{"formula": "an O vacancy with 2 N in place of 2 O beside it near the interface of orthorhombic Hf0.5Zr0.5O2(100) on amorphous SiO2", "case": "0.7 Å into the orthorhombic Hf0.5Zr0.5O2 from interface 1", "xc": "HISS", "remark": "one site in one model; involves a charge at which two N have bonded as N2 or its anion; the defect moves or rebonds away from this site; includes a wider rearrangement of the stack; its depth differs with its charge; the same calculation in HSE06 missed its lab check", "trap level Et(+6/+4) referenced to EV of orthorhombic Hf0.5Zr0.5O2 [eV]": 1.99}
{"formula": "O interstitial defect in the vicinity of the orthorhombic Hf0.5Zr0.5O2(100)/a-Al2O3 interface", "case": "0.6 Å into the orthorhombic Hf0.5Zr0.5O2 from interface 1, bonded to 1 Al + 1 Hf + 1 O + 1 Zr at charge +2, bonded to 1 Al + 1 Hf + 1 Zr at charge -2", "xc": "TASK", "remark": "one site in one model; a metastable level in HSE06; the same calculation in HSE06 missed its lab check", "trap level Et(+1/0) referenced to EV of orthorhombic Hf0.5Zr0.5O2 [eV]": 0.70}